crystal; symmetry; theory; hole self-trapping energy [eV]; depth of the self-trapped hole's level [eV]
NaAlS2; R-3m; r2SCAN+rVV10; 0.03; 0.72
tetragonal SnMgRb₂O₄; I-4; r²SCAN; 0.72; 1.94
Ca2GeO4; Pnma; r²SCAN; 0.78; 2.04
orthorhombic CdAc₂O₄; Pbca; r²SCAN; 0.18; 0.87